According to r2SCAN, MnNiP (Pnma) has a d ln M/d ln V of 0.97 and a bulk modulus B of 135 GPa.

At the r2SCAN level, TaFe2B (Cmcm) shows a d ln M/d ln V of 1.70 and a bulk modulus B of 239 GPa.

At the r2SCAN level, Ti6Pt5Ga (C2/m) shows a d ln M/d ln V of 0.82 and a bulk modulus B of 190 GPa.

At the r²SCAN+U level, fayalite (Fe2SiO4) shows a d ln M/d ln V of 0.06 and a bulk modulus B of 136 GPa. As measured, Fe2SiO4 (Pnma) has a bulk modulus of 134 GPa (fayalite, single crystal, pressure derivative assumed 4, static compression XRD).

According to r2SCAN, CaLa5Y4 (P4/mmm) has a d ln M/d ln V of 0.88 and a bulk modulus B of 28.5 GPa.

At the r2SCAN level, SrAl(PO4)2 (P-3m1) shows a d ln M/d ln V of 0.32 and a bulk modulus B of 84.4 GPa.

According to r2SCAN, Co5Ir3 (Cmmm) has a d ln M/d ln V of 0.61 and a bulk modulus B of 239 GPa.

According to r2SCAN, Sc9ZrAl2 (P4/mmm) has a d ln M/d ln V of 2.85 and a bulk modulus B of 63.4 GPa.

According to r2SCAN, V3Se4 (P63/m) has a d ln M/d ln V of 0.56 and a bulk modulus B of 47.1 GPa.

According to r2SCAN, Co2FeSi (P4/mmm) has a d ln M/d ln V of 0.65 and a bulk modulus B of 209 GPa.

At the r2SCAN level, Nb3Ni3C (Fd-3m) shows a d ln M/d ln V of 5.89 and a bulk modulus B of 219 GPa.

At the r2SCAN level, Fe3PtP4 (Pm) shows a d ln M/d ln V of 5.66 and a bulk modulus B of 199 GPa.

At the r2SCAN level, ScZrSi (P-62m) shows a d ln M/d ln V of 2.00 and a bulk modulus B of 109 GPa.

At the r2SCAN level, cupromolybdite (Cu3Mo2O9) shows a d ln M/d ln V of 0.15 and a bulk modulus B of 46.7 GPa.

According to r2SCAN, Ti2CrPt2CuAl2 (P-4m2) has a d ln M/d ln V of 11.3 and a bulk modulus B of 185 GPa.

According to r2SCAN, CrRu3P2 (Pmc2_1) has a d ln M/d ln V of 1.30 and a bulk modulus B of 214 GPa.

According to r2SCAN, TiVPt2 (P4/mmm) has a d ln M/d ln V of 1.55 and a bulk modulus B of 214 GPa.

At the r2SCAN level, WMn2Ni9 (P4/mmm) shows a d ln M/d ln V of 0.58 and a bulk modulus B of 208 GPa.

At the r2SCAN level, Mn2Ge (I4/mmm) shows a d ln M/d ln V of 0.89 and a bulk modulus B of 84.0 GPa.

According to r2SCAN, CoRh4CuGa2 (P4/mmm) has a d ln M/d ln V of 0.62 and a bulk modulus B of 217 GPa.

According to r²SCAN+rVV10, FeZr6Cl15 (Im-3m) has a d ln M/d ln V of 0.67 and a bulk modulus B of 37.8 GPa.

At the r2SCAN level, Ba4In2P (I4/mmm) shows a d ln M/d ln V of 3.26 and a bulk modulus B of 24.0 GPa.

At the r2SCAN level, Cu3Au-type Ni3Pt shows a d ln M/d ln V of 0.87 and a bulk modulus B of 224 GPa.

According to r2SCAN, TiRh4Al5 (P4/mmm) has a d ln M/d ln V of 8.32 and a bulk modulus B of 178 GPa.